compound & space group & case & functional & remark & result \\
\hline
gas-phase reaction Hf(MeCp)2(CH3)2 + cyclo[OSiH2OSiH2] → Hf(OSiH2OSiH2(cyclo[C(CH3)CHCHCHCH]))(MeCp)(CH3)2 & - & second reactant: a molecular model of a siloxane ring of two Si; surface modeled: silica & r2SCAN-D4//ωB97X-D3(BJ) & not checked against measurements & enthalpy change of the reaction at 298 K -59.3 kJ/mol \\
amorphous In-Ga-Zn oxide (In:Ga:Zn = 3:1:1) & - & In atom (bonded to 4 O; 3.18 Å from the defect) at interstitial H (charge +1; as a hydroxyl; nearest metals In at 2.6 Å, Ga at 2.7 Å, In at 2.7 Å, In at 2.9 Å and In at 3.0 Å) & LAK on r2SCAN geometries & such values missed their lab check, which had only other elements; a learned potential made the glass; the sign means little, as η is near 1 & C_Q (e²qQ/h) of ¹¹⁵In -293 MHz \\
amorphous Ga-Zn oxide (Ga:Zn = 1:5) & - & O atom (bonded to 1 Ga and 3 Zn; 2.97 Å from the defect) at an O vacancy (charge 0; the missing O was bonded to 1 Ga and 2 Zn; nearest metals Ga at 1.5 Å, Zn at 1.5 Å, Zn at 1.8 Å, Ga at 3.1 Å and Zn at 3.2 Å) & DFT-r2SCAN & such values missed their lab check; a learned potential made the glass & ¹⁷O C_Q 2.96 MHz; EFG asymmetry parameter η 0.73 \\
fluorinated anatase TiO2(101), with 5.2 terminal F and 5.2 bridging F per nm² & - & etch step *TiF2 + HCl(g) → *TiF2-Cl + H (on 1 O) (HCl splitting its H-Cl bond), 1.16 nm² cell & r2SCAN+rVV10 & - & zero-point contribution to the activation barrier measured from the adsorbed reactant 0.00 eV; zero-point energy correction to the TS energy with respect to the isolated reactants 0.02 eV; ZPE correction to the reactant adsorption energy 0.02 eV; zero-point energy difference, product minus isolated reactants 0.15 eV \\
HfO2:Gd (Pca2₁, 12.5% cation-site substitution, 3.12% of O sites vacant for charge balance) & - & Hf28Gd4O62 SQS (one configuration), (001) film strained biaxially by +2%, collective polarization reversal with role reversal of polar and spacer layers & DFT (LDA) & not checked against measurements & transition-state energy for polarization switching, relative to the initial polar state 40.4 meV per formula unit; energy of the switched state relative to the initial state, with the dopant sites unchanged 34.3 meV per formula unit; c-axis spontaneous polarization, half the polarization change on switching 37.1 μC cm⁻² \\
the aqueous cleavage of the Sn-O bond of Sn(CH3)2(OH)-OSn(OH)2CH3 (a cluster model of a tin-oxo resist) by H2O2 (keeping its O-O bond) & - & 3 further explicit waters, etchant at 1 mol/L, a path on which the metal first binds the new group & PBE0-D3(BJ)/SMD//B3LYP-D4 & this method missed its lab check; no saddle was found, so a constrained structure stands in for it; includes the metal's uptake of water; the metal may hold too few waters; forms with a further bridge, which can be much lower, were left out & Gibbs free energy change ΔG on going from the separated reactants to the second TS (Sn–O scission) at 25 °C 13.0 kJ/mol \\
β-Si3N4 (0001) with surface densities of 6.0 nm⁻² for OH and 6.0 nm⁻² for NH & - & C atom (bonded to H, O and 2 C) of intact adsorbed AlMe2(OiPr), adsorption density 0.67 nm⁻² & r2SCAN+rVV10 & the surface is metastable, as it has a lower form & r(C-H) 1.10 Å; r(C-O) 1.45 Å; d(C–C) 1.52 Å; Δz above the uppermost heavy atom of the adsorbate-free surface 2.6 Å \\
the aqueous cleavage of the Si-Si bond of Si(OH)3-SiF3 (a cluster model of silicon) by HF & - & 3 further explicit waters, etchant at 1 mol/L, associative path & ωB97M-V/SMD//B3LYP-D4 & this method missed its lab check & electronic energy ΔE of the prereaction complex referenced to the free reactants -35.8 kJ/mol; electronic energy of TS1 (Si–F bond formation and 2 H transfers) relative to the separated reactants -30.9 kJ/mol; electronic energy ΔE of the first intermediate (an adduct) with the separated reactants as zero -60.3 kJ/mol; electronic energy change from the separated reactants to the second transition state, in which the Si–Si bond is cleaved -33.8 kJ/mol; E_elec rel. to isolated reactants (2nd intermediate, bond broken, new group on centre) -65.9 kJ/mol; electronic energy of TS3 (H transfer) relative to the separated reactants -55.2 kJ/mol \\
zinc-blende GaAs & F-43m & Si on As's site next to Zn on Ga's site, charge -1, spin 1/2, about C3v symmetry, nucleus: Ga with 4 As at 2.45 to 2.46 Å, 6.14 Å from the atom with the most spin, mean of 3 alike & DD-PBE0 on HSE06 geometries & - & atomic spin population (Voronoi partitioning) 0.007 electrons \\
AlP (F-43m) with Si on 3.12% of the P sites (7.6×10²⁰ cm⁻³) & - & periodic array of neutral dopants, at the undoped r2SCAN lattice, site symmetry -43m, no spin-orbit coupling & DFT-r2SCAN & not checked against measurements; another form is close in energy, and other methods may prefer it; its carriers are neither clearly free nor bound; the valence band edge is ill-defined & calculated mean height above the valence band edge of the minority-spin impurity band in the forbidden gap 0.24 eV; calculated bottom of the dopant-induced minority-spin band in the bandgap, referenced to the top of the valence band 0.10 eV; calculated height of the minority-spin in-gap dopant band top above the VB edge 0.36 eV; occupied fraction of the minority-spin impurity band in the gap 53 %; projection of the spin-down (minority) in-gap impurity band onto the Si atom 22 %; combined contribution of the sites adjacent to the Si dopant to the spin-minority defect band in the gap 16 % \\
C-type yttria & - & (H_i–Si_Y) defect complex, charge +1, spin 1/2, on the Y site with 6 O at a mean 2.28 Å, about C1 symmetry, nucleus: O with 1 Si at 1.67 Å and 3 Y at 2.34 to 2.63 Å, 1.67 Å from the atom with the most spin & DD-PBE0 on HSE06 geometries & this charge is never the stable one & ¹⁷O isotropic hyperfine coupling constant -65.6 MHz; electron–nuclear dipolar coupling constant T for ¹⁷O (A∥ = A_iso + 2T) -12.4 MHz; ¹⁷O quadrupole coupling constant -3.19 MHz; atomic spin population (Voronoi partitioning) 0.076 electrons \\
α-cristobalite SiO2(101) surface with 4.9 single silanol groups per nm² & - & band of the Si-O stretch of OH bonded to Si (mixed with the motion of the slab's own bonds; 2 modes per cell) at the reacting site before the step O-HfBr3* + H → O-HfBr2* + HBr (earlier: HfBr4 binds at O-H and loses Br as HBr), cell area 1.6 nm² & rev-vdW-DF2 & - & bond length averaged over the stretching bonds 1.640 Å \\
rhombohedral BTO & - & Ru_Ti center & r2SCAN with HSE06 band edges & less sure for a partly filled d or f shell; a charge may not be stable; the host's gap is unsure & (3+/4+) charge transition level above the VBM 0.47 eV; (3+/4+) charge transition level below the CBM 3.49 eV; (2+/3+) charge transition level above the VBM 0.70 eV; (2+/3+) charge transition level below the CBM 3.26 eV; (+/2+) charge transition level above the VBM 0.91 eV; (+/2+) charge transition level below the CBM 3.05 eV \\
nitrided SiO2 on Si0.75Ge0.25(110) with the in-plane lattice constant of Si & - & Si atom (bonded to 1 O at 1.64 Å and 3 Si at 2.35 to 2.37 Å; bonded to the added O; 1.1 Å into the Si0.75Ge0.25 from the interface) at an N dangling bond (backed by two Si) with O in place of the N (charge 0; 0.1 Å into the amorphous SiO2 from the interface) in a stack & HSE06 ΔSCF & atoms' shifts narrowly missed their lab check; one small model of the interface; the frozen core made Si's shifts 12% too large in test molecules & Si 2p binding energy minus its average over interior sites of the Si0.75Ge0.25 without the defect 0.73 eV \\
a-InGaO (In:Ga = 1:5) & - & In atom (neighbours O at 2.04, 2.09, 2.11, 2.13 and 2.24 Å; nearest metal Ga at 2.90 Å; 3.34 Å from the defect) at an O vacancy with one H 3.9 Å away (charge 0; as H on metal; the missing O was bonded to 1 In and 2 Ga; the metals nearest to the vacant site are Ga at 1.8 Å, In at 1.8 Å, Ga at 2.3 Å, In at 3.3 Å and Ga at 3.5 Å) & HSE06 on r2SCAN geometries & a learned potential made the glass; this form is never the stable one in HSE06 & l = 0 component of the spin population in the atom's PAW augmentation sphere -0.002 electrons; atomic p spin population (PAW sphere) -0.002 electrons; nd↑ − nd↓ in the atom's PAW sphere 0.000 electrons \\
the reaction Hf(NH2)F3* → Hf(NH2)F2* + F* on Hf/N-terminated HfN(100) & - & - & optB88-vdW//rev-vdW-DF2 & this method puts whole depositions too far uphill & reaction energy with each species adsorbed separately 0.50 eV \\
germanium-doped 2H-WSe2 (P63/mmc) at a doping level of 6.7×10²⁰ atoms/cm³ (2.08% Se-site substitution) & - & non-SOC calculation, bulk layered phase, ordered array of charge-neutral dopants, undoped lattice constants from r2SCAN+rVV10 & TASK on r2SCAN+rVV10 geometries & not checked against measurements; the valence band edge is ill-defined & calculated centroid of the Ge p-derived gap state above the VBM 0.52 eV; calculated Ge-p impurity band bottom relative to EV 0.46 eV; calculated top of the Ge p level in the gap, above the valence band edge 0.64 eV; occupancy of the Ge p level in the band gap 0.0 %; Ge localization of the in-gap Ge-p level 32 % \\
corundum (aluminum oxide) & - & (V_O–Zn_Al) defect complex, charge 0, spin 1/2, about C1 symmetry, nucleus: Zn with 4 O at 1.96 to 2.17 Å, part of the defect and with the most spin & r2SCAN on HSE06 geometries & - & CQ(⁶⁷Zn) 25.6 MHz; atomic spin population (Voronoi partitioning) 0.269 electrons \\
ordered ZnSe0.25S0.75 & P-43m & B_Se center, alloy with ordered site occupancies & DFT-HSE06 & the host's gap may be too narrow & (+/3+) charge transition level above the VBM 1.14 eV; (+/3+) charge transition level below the CBM 1.89 eV; (-/+) charge transition level above the VBM 1.24 eV; (-/+) charge transition level below the CBM 1.80 eV; (2-/-) charge transition level above the VBM 2.39 eV; (2-/-) charge transition level below the CBM 0.64 eV \\
reaction SiH3CH3* → CH3* + SiH3* on Si-terminated C54-TiSi2(111) precovered with 8.8 Br per nm² & - & surface cell area 1.36 nm² & r2SCAN+rVV10//rev-vdW-DF2 & the same calculation in rev-vdW-DF2 missed its lab check on clean surfaces' barriers; the layer has a lower arrangement that the search missed; the surface itself rearranges; the search may have missed a lower arrangement of the layer; may include a further rebuilding of the surface; the layer is metastable; only an estimate, as no saddle converged & transition-state level on the energy profile, with the gas-phase reactant as zero 2.11 eV \\
otherwise H-terminated Ge(001)-(2×1) & - & reaction AsH2* + H* → AsH* + H2(g) (elimination from an adsorbed fragment; the group's H leaves with the other site's H) at the two atoms of one dimer (Ge-AsH2 and Ge-H), 2.56 nm² surface cell & RPBE//r2SCAN+rVV10 & not checked against measurements; the path's product lies well above the lowest & energy change of reaction, final state = separated products 1.43 eV; energy change of reaction up to the adsorbed products 1.45 eV; product desorption energy -0.02 eV \\
zinc-blende ZnS & - & W_Zn center & DD-RSH-CAM & spin-orbit coupling matters here, and is left out; less sure for a partly filled d or f shell & (+/2+) charge transition level above the VBM 1.85 eV; (+/2+) charge transition level below the CBM 2.25 eV; (0/+) charge transition level above the VBM 2.81 eV; donor ionization energy (0/+) 1.29 eV; acceptor ionization energy (-/0) 3.68 eV; (-/0) charge transition level below the CBM 0.42 eV \\
formation of Ta(CH3)2Cl2* and CH3* from Ta(CH3)3Cl2* on the Al-terminated (110) face of Al3Ta precoated with aluminum at 17.2 at./nm² & - & surface cell area 1.4 nm² & harmonic transition-state theory on RPBE//rev-vdW-DF2 & may be too fast, as any rise to the separated fragments isn't counted; DFT didn't follow the whole path & common logarithm of the reaction probability per molecule striking the surface from the gas at 300 °C -17.9 \\
hydrogen loss from EtCp on Rh(100) (EtCp_ad → cyclo[C(CHCH3)CHCHCHCH]_ad + H_ad) & - & - & r2SCAN+rVV10//rev-vdW-DF2 & the same calculation in rev-vdW-DF2 missed its lab check & activation energy from the adsorbed reactant 0.17 eV \\
a-InZnO (In:Zn = 2:1) & - & In atom (bonded to 6 O at 2.08 to 2.40 Å), no defects, quench #3 & LAK on r2SCAN geometries & such values missed their lab check, which had only other elements; a learned potential made the glass & C_Q (e²qQ/h) of ¹¹⁵In -138 MHz \\
zinc-blende GeSi & F-43m & Ir on Si's site, ordered model, charge +1, no free-carrier scattering, 1e20 defects/cm³ & HSE06 (partly with r2SCAN force constants) + T-matrix and Boltzmann transport & the same calculation in r2SCAN missed its lab check on dopants that give free carriers; from a small supercell, whose images affect the defect strongly; the real, disordered material conducts heat much less well & κL (300 K, boundary MFP 20 nm) 7.99 W/(m K); κL (300 K, boundary MFP 100 nm) 15.8 W/(m K); κL (300 K, boundary MFP 1000 nm) 24.9 W/(m K) \\
aqueous wet-etch step cleaving the Ti-N bond of TiF3-NH2 with HO2⁻ as an intact O-O-bonded species, TiF3-NH2 representing the oxidised surface of Ti nitride & - & 3 addl. explicit H2O, 1 M etchant, alt. path (not lowest found), ligand association at the metal first & ωB97M-V/SMD//B3LYP-D4 & this method missed its lab check; the metal has fewer neighbors than in many solids, so may react far more easily than its film; the metal may hold too few waters; ωB97M-V's barriers on metals are below measured ones & maximum Gibbs energy rise from the reactants or any minimum to a later transition state at 25 °C 46.5 kJ/mol \\
clean AlN(10-10) surface & - & ordered monolayer of the phosphonic acid C10H6F17O3P (R-PO(OH)2 → RPO3H* + H*, R = 1H,1H,2H,2H-perfluorodecyl, H* on a surface anion), packing density 3.24 molecules/nm², 1 per supercell & BEEF-vdW on rev-vdW-DF2 geometries & this kind of calculation missed its lab check; such changes were mostly too negative; protons moved, so the layer isn't quite the equation's product & WF shift vs. uncoated substrate (flat-band vacuum-level step) 2.86 eV \\
SiH3SiH2SiH2 on Ni-terminated δ-Ni2Si(100) (b < a < c setting) with 5.7 CO nm⁻² preadsorbed & - & surface cell area 1.05 nm² & optB88-vdW//rev-vdW-DF2 & the same calculation in rev-vdW-DF2 missed its lab check on clean surfaces; the layer rearranges into a higher form than its reference, and a lower one may exist; an adsorbate has partly split & adsorption energy relative to that on the clean surface (positive = destabilized) 1.84 eV \\
the aqueous equilibrium [Zr(OH)4(H2O)2] + C6H6O3 ⇌ [Zr(C6H5O3)(OH)3(H2O)] + 2 H2O & - & ligand, in any protonation state: maltolate & r2SCAN-D4/SMD//B3LYP-D4 with 12 explicit outer waters & not checked against measurements, and ωB97M-V/SMD's mean absolute error on binding constants is 2.5 log units & decimal logarithm of the equilibrium constant K at 25 °C 7.3 \\
gallium nitride & - & (Mn_Ga–Li_Ga) defect complex, charge +1, spin 1/2, about Cs symmetry, nucleus: Mn with 4 N at 1.72 to 1.83 Å, part of the defect and with the most spin & DFT-HSE06 & transition-metal guests' couplings missed their lab check; the ground state is unsure; may not be the lowest state of this charge; may be spin-contaminated; the orbital term is left out, and may be large & smallest-magnitude principal value of the ⁵⁵Mn hyperfine tensor -70.2 MHz; ⁵⁵Mn principal hyperfine coupling constant of intermediate magnitude -149 MHz; ⁵⁵Mn hyperfine matrix eigenvalue with the largest absolute value -231 MHz; contact hyperfine coupling of manganese-55 arising from core spin polarization -536 MHz \\
RuTi & Pm-3m & N_i center, lowest-energy site, N coordinated by 2 Ru and 4 Ti, relative to gas-phase N2 & DFT-r2SCAN & not checked against measurements & solution energy E_sol excluding zero-point energy -0.21 eV; E_sol (with ZPE) -0.19 eV \\